Crystal & Case & Theory & Remark & Total cross section for ionization by electron impact at 10 eV [Å²] & Total cross section for ionization by electron impact at 12 eV [Å²] & Total cross section for ionization by electron impact at 15 eV [Å²] & Total cross section for ionization by electron impact at 20 eV [Å²] & Total cross section for ionization by electron impact at 30 eV [Å²] & Total cross section for ionization by electron impact at 50 eV [Å²] \\
\hline
gaseous AlBr3(thf) & name: tribromo(tetrahydrofuran)aluminium & binary-encounter-Bethe (BEB) theory on Hartree-Fock orbitals with an ωB97M-V threshold & not checked against measurements & 0.0216 & 0.998 & 4.20 & 9.92 & 17.6 & 23.7 \\
gaseous Sn(OH)(OiPr) & name: hydroxo(isopropoxo)tin & binary-encounter-Bethe (BEB) theory on Hartree-Fock orbitals with an ωB97M-V threshold & not checked against measurements & 0.101 & 0.493 & 1.72 & 4.85 & 9.57 & 13.6 \\
gaseous MoCl4I & name: tetrachloroiodomolybdenum & binary-encounter-Bethe (BEB) theory on Hartree-Fock orbitals with an ωB97M-V threshold & not checked against measurements; its ionization threshold is unsure; Hartree-Fock's electronic state may differ from DFT's & 0.0764 & 0.520 & 2.77 & 7.90 & 14.5 & 19.5 \\
gaseous Mo(CO)5 & name: pentacarbonylmolybdenum & binary-encounter-Bethe (BEB) theory on Hartree-Fock orbitals with an ωB97M-V threshold & not checked against measurements; its ionization threshold is unsure; Hartree-Fock's electronic state may differ from DFT's & 0.932 & 1.93 & 3.17 & 5.66 & 11.1 & 16.2 \\
gaseous IrO2I2 & name: diiododioxoiridium & binary-encounter-Bethe (BEB) theory on Hartree-Fock orbitals with an ωB97M-V threshold & not checked against measurements; its ionization threshold is unsure; Hartree-Fock's electronic state may differ from DFT's & 0.0729 & 1.08 & 3.24 & 6.80 & 11.6 & 15.3 \\
gaseous SnMe3(CH2tBu) & name: trimethyl(neopentyl)tin & binary-encounter-Bethe (BEB) theory on Hartree-Fock orbitals with an ωB97M-V threshold & not checked against measurements & 0.169 & 0.932 & 3.03 & 9.11 & 17.8 & 24.7 \\
gaseous SeCl2 & name: selenium dichloride & binary-encounter-Bethe (BEB) theory on Hartree-Fock orbitals with an ωB97M-V threshold & not checked against measurements & 0.128 & 0.529 & 1.57 & 4.12 & 7.30 & 9.72 \\
gaseous HfCl3(StBu) & name: (tert-butanethiolato)trichlorohafnium & binary-encounter-Bethe (BEB) theory on Hartree-Fock orbitals with an ωB97M-V threshold & not checked against measurements; Hartree-Fock's electronic state may differ from DFT's & 0.128 & 0.617 & 2.86 & 9.03 & 17.5 & 24.4 \\